Computed values

r2SCAN meta-GGA run on non-crystalline In–Ga–Zn oxide with [In]:[Ga]:[Zn] = 2:3:1, O atom (bonded to 4 In; 2.87 Å from the defect) at an O vacancy (charge 0; the missing O was bonded to 2 In, 1 Ga and 1 Zn; nearest metals Zn at 1.6 Å, Ga at 1.7 Å, In at 2.4 Å, In at 2.6 Å and In at 3.5 Å) (remark: such values missed their lab check; a learned potential made the glass) finished: quadrupole coupling C_Q of ¹⁷O = -1.34 MHz, field-gradient asymmetry η = 0.72
r2SCAN on r2SCAN+rVV10 geometries run on pristine (010) facet of Pnma NiSi (smallest lattice constant b), C atom (bonded to 3 H and O; one of 4 alike) of intact adsorbed Ti(OMe)4, coverage 0.89 per nm² (remark: the thin slab distorts; the surface is metastable, as it has a lower form; partly dissociated, with a bond stretched by over 18%) finished: Bader charge of C (ground state) = 0.44 e, Bader charge of C (with the core hole, counting its charge) = -0.63 e, adsorbate's gain of Bader electrons with the core hole (which overstates the charge transfer) = 0.53, range of the initial-state C 1s shifts over the like atoms (highest less lowest) = 0.34 eV
r2SCAN on r2SCAN+rVV10 geometries run on hydroxylated (-111) face of monoclinic-phase HfO2 bearing 2.3 terminal and 2.3 bridging OH groups per square nanometer, surface Hf atom (bonded to 6 O, and to I of the adsorbate; 1.8 Å below the adsorbate-free surface's top heavy atom; one of 2 alike) beside reacted SiI4 (split into I3Si (on Hf and O) and I (on Hf)), coverage 0.76 per nm² (remark: other products may be lower) finished: Bader charge of Hf (ground state) = 2.62 e, Bader charge of Hf (with the core hole, counting its charge) = 2.70 e, range of the initial-state Hf 4f7/2 shifts over the like atoms (highest less lowest) = 0.27 eV
PBEsol on HSE06 geometries run on Si3N4/GaN stack with interfaces on the polar GaN faces, N dangling bond (backed by two Si) (charge +1; 3.6 Å into the amorphous Si3N4 from the interface at the Ga face (0001) of GaN; nearest its centre are N at 0.0 Å, N at 1.6 Å and Si at 1.7 Å) in a stack (remark: atoms' shifts narrowly missed their lab check; one small model of the interface) finished: initial-state N 1s binding-energy shift caused by the defect (one atom 0.0 Å from the defect's centre) = 1.96 eV, initial-state N 1s binding-energy shift caused by the defect (one atom 1.6 Å from the defect's centre) = 3.14 eV, initial-state Si 2p binding-energy shift caused by the defect (one atom 1.7 Å from the defect's centre) = 0.82 eV, initial-state Si 2p binding-energy shift caused by the defect (one atom 1.8 Å from the defect's centre) = 1.01 eV, initial-state N 1s binding-energy shift caused by the defect (one atom 2.7 Å from the defect's centre) = 0.68 eV, initial-state N 1s binding-energy shift caused by the defect (one atom 2.8 Å from the defect's centre) = 0.61 eV
r2SCAN+rVV10 run on low-cristobalite SiO2(101) with 4.9 NH2 per square nanometre, etch step (*O)SiF3 + HF(g) + NH3(g) → *OH + NH3(g) + SiF4(g) (HF breaking the last Si-O back bond, with NH3 as the proton's relay; once the site has reacted with 2 HF), 1.63 nm² cell (remark: the surface is metastable, as it has a lower form) finished: length of the new O-H bond in the product = 0.96 Å
ωB97X-D3(BJ) run on gaseous BMe2(NiPr2), name: (diisopropylamino)dimethylborane finished: Hirshfeld charge on the B atom = 0.16 e, Hirshfeld charge on each methyl ligand = -0.09 e, Hirshfeld charge on the diisopropylamido ligand = 0.02 e
rev-vdW-DF2 run on WCl* dissociation into W* and Cl* on I-precovered, Si-terminated tetragonal WSi2(112) (4.8 I/nm²), 1.24 nm² cell (remark: this method puts whole depositions too far uphill; the surface itself rearranges; the layer rearranges into a higher form than its reference, and a lower one may exist) finished: reaction energy (each species adsorbed separately) = 0.09 eV
RPBE on rescaled PBEsol geometries run on Pt [Fm-3m], (5 -1 1) surface, unreconstructed, vicinal to (100) (remark: not checked against measurements) finished: surface energy = 1.54 J/m²
r2SCAN+rVV10 run on Ru(0001) surface with a (2×2) overlayer of O in hcp hollows at 0.25 ML coverage, band of the antisymmetric Pt-C stretch of CH3 bonded to Pt (mixed with the skeletal bend at CH bonded to two C and Pt; 3 modes per cell) at the reacting site after the step Pt(MeCp)Me3 → C9H15Pt* + H* (Pt(MeCp)Me3 dissociates at a C-H bond of the ring's methyl), 1.0 nm² cell (remark: the product may have lower forms) finished: mean length of the stretching bonds = 2.053 Å, Cartesian force constant between the bond's two atoms (along the bond) = 10.5 eV/Å², share of the named motion in the band = 60 %
LAK on r2SCAN geometries run on amorphous Ga-Zn oxide (Ga:Zn = 2:1), O atom (neighbours Ga at 1.92 Å (which has 4 O), Zn at 1.95 Å (3 O), Zn at 2.00 Å (4 O), Ga at 2.12 Å (5 O); 2.38 Å from the defect) at an O vacancy holding two H (charge 0; as two H on metals; the missing O was bonded to 2 Ga and 1 Zn; nearest metals Ga at 2.0 Å, Zn at 2.0 Å, Ga at 2.3 Å, Ga at 3.2 Å and Ga at 3.2 Å) (remark: such values missed their lab check; a learned potential made the glass; the sign means little, as η is near 1) finished: quadrupole coupling C_Q of ¹⁷O = -2.39 MHz, field-gradient asymmetry η = 0.97
LAK on r2SCAN geometries run on melt-quenched amorphous InGaZnO4 (quench rate 3 K/ps), O atom (bonded to 3 In and 1 Zn; 2.83 Å from the defect) at an O vacancy (charge +2; the missing O was bonded to 2 In, 1 Ga and 1 Zn; nearest metals Zn at 2.3 Å, Ga at 2.3 Å, In at 2.4 Å, In at 2.4 Å and Zn at 3.7 Å) (remark: such values missed their lab check; a learned potential made the glass) finished: quadrupole coupling C_Q of ¹⁷O = -1.80 MHz
CCSD(T)//ωB97X-D3(BJ) run on gas-phase ion-pair formation e⁻ + SeMe(NHtBu) → SeMe⁻ + NHtBu⁺ (rearranged) + e⁻ (remark: not checked against measurements) finished: thermochemical threshold energy at 0 K = 5.64 eV
r2SCAN+rVV10 run on SiMe3Cl adsorbed on bare monoclinic ZrO2(001), coverage 0.93 per nm², intact (remark: not checked against measurements; the surface is metastable, as it has a lower form; at best metastable, as a reacted form is lower in r2SCAN+rVV10; a bond of the surface opens) finished: adsorption energy (negative if bound) = -1.30 eV
DD-PBE0 on HSE06 geometries run on β-Ga2O3 [C2/m], Cl on O's site next to Li on Ga's site, charge 0, spin 1/2, on the Ga site with 4 O at a mean 1.84 Å and the O site with 3 Ga at a mean 1.91 Å, about C1 symmetry, nucleus: O with 3 Ga at 1.86 to 2.02 Å, 2.45 Å from the atom with the most spin finished: isotropic ¹⁷O hyperfine coupling a = -39.5 MHz, axial ¹⁷O hyperfine coupling b (A∥ = a + 2b) = -26.5 MHz, quadrupole coupling eQVzz/h of ¹⁷O = 2.94 MHz, net spin on the atom (in its Voronoi cell) = 0.150 electrons
r2SCAN+rVV10 on r2SCAN geometries run on bare Si(100), with buckled dimers (p(2×2)), one impact of a neutral 25 eV Ar atom, incident along the normal, aimed at a point 0.1 Å from the highest Si atom, on a line that passes 0.10 Å from Si at the top and 1.82 Å from Si 1.4 Å below the top, slab at 0 K (remark: not checked against measurements; not converged with the k-mesh; one trajectory, not a mean) finished: lasting energy change (of the relaxed slab and whatever left it, at rest, over the untouched slab and the free projectile) = 4.09 eV
harmonic transition-state theory on optB88-vdW//rev-vdW-DF2 run on dissociation of adsorbed Si2Cl6 into 2 adsorbed SiCl3 on the Si-terminated TaSi2(10-12) surface precovered with 11.8 Si per nm², 1.53 nm² cell (remark: the same calculation in rev-vdW-DF2 missed its lab check on clean surfaces' barriers; may be too fast, as any rise to the separated fragments isn't counted) finished: log10 of the forward rate constant in s⁻¹ (200 °C) = -3.3, log10 of the forward rate constant in s⁻¹ (300 °C) = -0.5, log10 of the forward rate constant in s⁻¹ (400 °C) = 1.5, log10 of the reaction probability per collision from the gas (300 °C) = -10.3
r2SCAN meta-GGA run on Cl diffusion along the Σ5 (001) twist grain boundary in fcc Ir (remark: this method missed its lab check; may depend on the cell's width) finished: migration barrier of the Cl interstitial or interstitialcy (along [310]) = 2.04 eV, migration barrier of the Cl interstitial or interstitialcy (along [-130]) = 2.04 eV
r2SCAN+rVV10 run on ordered GeSe0.25S0.75 [P-1], interstitial Na atom (Na_i), an ordered alloy finished: Bader charge of the Na atom (defect charge +1) = 0.81 e
r2SCAN meta-GGA run on amorphous In-Zn oxide (In:Zn = 2:1), In atom (bonded to 5 O and 1 H; to 6 O without the defect; 2.20 Å from the defect) at an O vacancy holding one H (charge +1; as H on metal; the missing O was bonded to 4 In; nearest metals In at 2.1 Å, In at 2.2 Å, In at 2.4 Å, In at 2.8 Å and Zn at 3.7 Å) (remark: such values missed their lab check, which had only other elements; a learned potential made the glass; the structure isn't a minimum in HSE06) finished: quadrupole coupling C_Q of ¹¹⁵In = 297 MHz, field-gradient asymmetry η = 0.84
PBEsol on HSE06 geometries run on zircon-type HfSiO4, Fe atom occupying a Hf lattice site (FeHf), charge -1, spin 5/2, about D2d symmetry, nucleus: Si with 4 O at 1.61 to 1.64 Å, 2.99 Å from the atom with the most spin, mean of 2 alike finished: net spin on the atom (in its Voronoi cell) = 0.003 electrons
PBEsol on r2SCAN geometries run on MoN [Pnma], Y atom occupying a Mo lattice site (YMo) (remark: not checked against measurements; the perfect host can distort, which makes this less sure) finished: solution energy (against bulk Y and bulk Mo) = -0.86 eV
r2SCAN meta-GGA run on non-crystalline In–Ga–Zn oxide with [In]:[Ga]:[Zn] = 10:1:1, O atom (bonded to 4 In; to 3 In without the defect; 3.22 Å from the defect) at interstitial H (charge -1; as a hydroxyl; nearest metals In at 2.4 Å, In at 2.5 Å, In at 2.7 Å, In at 2.9 Å and Ga at 3.2 Å) (remark: such values missed their lab check; a learned potential made the glass; it may ionize in a larger cell; metals trap two of the electrons, and in HSE06 such forms are almost never as stable as charge +1; includes a lasting rearrangement of the glass) finished: quadrupole coupling C_Q of ¹⁷O = -2.02 MHz, field-gradient asymmetry η = 0.18
DD-r2SCAN run on cubic BAs [F-43m], Cu on B's site, net spin 2 μB at charge 0 and 1 μB at charge -1 (remark: the spin is unsure) finished: mass-weighted displacement ΔQ between the charge states (0/-1) = 1.19 amu^½ Å, largest displacement of an atom between the charge states (0/-1) = 0.05 Å
r2SCAN+rVV10 run on H single adatom on anatase TiO2 (101), no adsorbates finished: distance to the nearest O atom (at the easiest hop's saddle) = 1.26 Å, height above the clean surface's outermost atom (at the easiest hop's saddle) = 0.00 Å, Bader charge (at the easiest hop's saddle) = 0.62 e, magnitude of its Hirshfeld spin moment (at the easiest hop's saddle) = 0.00 μB
ωB97M-V/SMD//B3LYP-D4 run on AlF2(H2O)-NHAl(OH)2(H2O) in water, before any attack on the bond shown by the dash finished: Al-N Wiberg bond order (bond to the leaving group) = 0.46, intrinsic atomic orbital charge on the central Al = 1.65 e, intrinsic atomic orbital charge on the leaving N = -1.07 e, HOMO energy = -11.165 eV, LUMO energy (may be a diffuse state) = 0.431 eV
r2SCAN meta-GGA run on 2H-WS2 [P63/mmc], C on S's site next to N on S's site, 2H polytype, at the measured lattice, charge -1, C3v symmetry finished: bond length C-N (at the defect) = 1.659 Å, net spin moment = 0 μB
TASK run on near-interfacial O_i defect in an a-Al2O3/a-InGa3Zn2O8 stack, 5.8 Å into the amorphous InGa3Zn2O8 from interface 1, bonded to 1 O at charge +2, bonded to 1 Ga + 2 In + 1 Zn at charge -2 (remark: one site in one model; the defect moves or rebonds away from this site; the same calculation in HSE06 missed its lab check) finished: effective correlation energy U (charge +1) = -0.02 eV
PBEsol on HSE06 geometries run on α-Al2O3, F atom occupying an O lattice site paired with a C atom occupying an O lattice site (FO–CO), charge 0, spin 1/2, about C1 symmetry, nucleus: Al with 5 O at 1.88 to 2.06 Å and 1 C at 1.90 Å, 1.9 Å from the atom with the most spin finished: quadrupole coupling eQVzz/h of ²⁷Al = -13.7 MHz, net spin on the atom (in its Voronoi cell) = 0.023 electrons
r2SCAN meta-GGA run on O vacancy in the vicinity of the a-InGaZnO4/a-SiO2 interface (model no. 2), 1.7 Å into the amorphous SiO2 from interface 1 (remark: one site in one model; one charge is only metastable; a nearby site is lower; a lower state of another sort isn't counted; includes a wider rearrangement of the stack; the same calculation in HSE06 missed its lab check) finished: transition level above valence band of amorphous InGaZnO4 (+2/+1) = 1.85 eV
r2SCAN meta-GGA run on amorphous gallium zinc oxide with an atomic Ga:Zn ratio of 5:1, O atom (bonded to 2 Ga and 1 Zn; 3.89 Å from the defect) at interstitial H (charge -1; as a hydroxyl; nearest metals Zn at 2.5 Å, Ga at 2.5 Å, Ga at 2.6 Å, Ga at 2.6 Å and Ga at 2.8 Å) (remark: not checked against measurements; a learned potential made the glass; metals trap two of the electrons; without the cell's charged background, about 0.2 eV higher per unit of positive charge; with the core hole its sign may differ) finished: initial-state O 1s binding-energy shift (relative to its element's mean in the defect-free film) = -0.06 eV, initial-state O 1s binding-energy shift (relative to the same atom without the defect) = -0.09 eV
r2SCAN meta-GGA run on amorphous In-Ga-Zn oxide (In:Ga:Zn = 1:2:1), In atom (bonded to 4 O; to 5 O without the defect; 2.64 Å from the defect) at an O vacancy holding one H (charge +1; as H on metal; the missing O was bonded to 1 In, 1 Ga and 1 Zn; nearest metals Ga at 1.8 Å, Zn at 2.3 Å, In at 2.6 Å, Ga at 3.2 Å and Zn at 3.3 Å) (remark: such values missed their lab check, which had only other elements; a learned potential made the glass) finished: quadrupole coupling C_Q of ¹¹⁵In = -251 MHz, field-gradient asymmetry η = 0.44
optB88-vdW//rev-vdW-DF2 run on Ni(CO)4 adsorbed on the Si-terminated NiSi2(111) surface precovered with 15.6 Si atoms/nm², 1.15 nm² cell (remark: the same calculation in rev-vdW-DF2 missed its lab check on clean surfaces) finished: adsorption energy (negative if bound) = -0.42 eV, change in adsorption energy from the clean surface (positive if weaker) = 0.07 eV